DFT results

formula	symmetry	case	functional	remark	result	experiment
monoclinic Ca₄N₄SeS	C2	-	r2SCAN	-	formation energy -1.25 eV/atom	-
hexagonal YSH	P-6m2	-	PBEsol	-	theoretical lowest direct bandgap 1.991 eV	-
trigonal Hf₂Ti₂As	P-3m1	-	HSE06	-	formation energy -0.21 eV/atom	-
cubic Mo₃Ir	Pm-3n	-2% axial strain in the [111] direction	HSE12	without LO-TO splitting	highest Γ-point phonon frequency 231 cm⁻¹	-
ZrS	P4/nmm	+0.8% biaxial strain in the (110) plane	HSE06	-	theoretical band gap Eg 0.00 eV	unstrained ZrS (NaCl type, Fm-3m): band gap = 0 eV (a metal, no gap)
triclinic SnPbGe₂Si₈	P1	-	AM05	doubtful: it includes the strain energy of another functional's geometry	formation energy 0.12 eV/atom	-
tetragonal Sr₂Au₂MgO₂Se₂	I4/mmm	-	r2SCAN+D3(BJ)-ATM	-	electron effective mass m* 0.15 m_0	-
monoclinic AgHgPSe₄	Pc	-	r2SCAN	-	⟨ε∞⟩ 8.378; orientationally averaged refractive index in the long-wavelength limit 2.894	-
trigonal MgZn₅S₃Se₃	P3m1	-	PBEsol+D3	-	formation energy -0.80 eV/atom	-
Ga3AlPAs3	Amm2	-0.75% biaxial strain in the (001) plane	PBEsol	without LO-TO splitting	highest Γ-point phonon frequency 380 cm⁻¹	-
tetragonal Ga₂AlAsSb₂	I-4m2	-3% axial strain in the [110] direction	HSE06	-	mean atomic volume 21.3 Å³/atom	-
tetragonal MgMoNi₂C	P4/mmm	using the MgFeNi₂C cell parameters	r2SCAN	-	net magnetic moment μ 0.28 μB per atom	-
tetragonal MgHgSn₂P₄	I-4	-	PBEsol	-	isotropic shear modulus μ (Hill approximation) 27.94 GPa; Hill-averaged Young's modulus 73.07 GPa; single-crystal elastic constant C11 87.33 GPa; single-crystal elastic constant C12 51.98 GPa; single-crystal elastic constant C13 51.37 GPa	-
monoclinic C₄S₆	P2₁/c	-	DSH	-	theoretical band gap Eg 2.96 eV	-
tetragonal LaPdZnGa₂	I-4m2	-	PET-OMat-S (machine-learned potential)	-	isotropic shear modulus μ (Hill approximation) 22.76 GPa; Hill-averaged Young's modulus 62.41 GPa; single-crystal elastic constant C11 123.3 GPa; single-crystal elastic constant C12 50.26 GPa; single-crystal elastic constant C13 68.62 GPa; single-crystal elastic constant C33 104.0 GPa	-
tetragonal MgTl₂SiSe₄	I-42m	-	PBEsol	-	formation energy -0.64 eV/atom	-
monoclinic In₅GaAs₂Sb₄	C2	-	SOGGA	-	theoretical band gap Eg 0.00 eV	-
trigonal WSSe	P-3m1	biaxially strained by -2.4% in the (0001) plane	r2SCAN+D3(BJ)	-	mean atomic volume 18.5 Å³/atom	-
orthorhombic TaW₅	Cmmm	at a pressure of 6 GPa	LDA	-	D(E) averaged from about 0.2 eV below to about 0.2 eV above EF 0.379 states/eV per atom	-
hexagonal CsBr (cesium bromide)	P6₃/mmc	using the CsI cell parameters	PBEsol	-	lowest optical phonon frequency at Γ (imaginary shown as negative) 19.15 cm⁻¹	-
tetragonal Zr₃Pd₄As₄	I-42m	-	PET-OMAD-S (machine-learned potential)	-	isotropic shear modulus μ (Hill approximation) 35.46 GPa; Hill-averaged Young's modulus 96.09 GPa; single-crystal elastic constant C11 133.5 GPa; single-crystal elastic constant C12 93.19 GPa; single-crystal elastic constant C13 96.69 GPa; single-crystal elastic constant C33 157.8 GPa	-
LaZnSi3	I-4m2	-	PBEsol	-	D(E) averaged from about 0.2 eV below to about 0.2 eV above EF 0.482 states/eV per atom; Drude ħω_p (rms average over x, y and z) 5.150 eV; ωp (basal plane) 5.502 eV; bare c-axis plasma frequency ωp,c 4.362 eV; ρ × λ (directional average) 12.67 10⁻¹⁶ Ω m²; in-plane ρ0 × λ (⊥ c) 12.12 10⁻¹⁶ Ω m²	-
tetragonal ZrTi₂CuCd₂	I4/mmm	-	r2SCAN+D3(BJ)-ATM	-	mean atomic volume 18.0 Å³/atom	-
monoclinic GaSCl	P2₁/m	-	optPBE-vdW	without LO-TO splitting	highest Γ-point phonon frequency 415 cm⁻¹	-